Computed values

Task: estimate the DD-PBE0 on HSE06 geometries result for a Pt_Si-F_i pair in diamond cubic Si (Fd-3m) (charge 0, spin 1/2, about Cs symmetry, nucleus: Pt with 4 Si at 2.25 to 2.35 Å, part of the defect and with the most spin) (remark: sensitive to the k-mesh).
Answer: N↑ − N↓ in the atom's Voronoi cell 0.187 electrons